Simulation summary

Calculations on beta-cristobalite SiO$_{2}$ (I-42d) with DFT-LDA yield a hole mass (harmonic mean over directions) of 2.639 m_e.
With PBEsol+D3(BJ), we obtain for CsRbHgTe (P-43m) (remark: doubtful) a hole mass (harmonic mean over directions) of 0.968 m_e.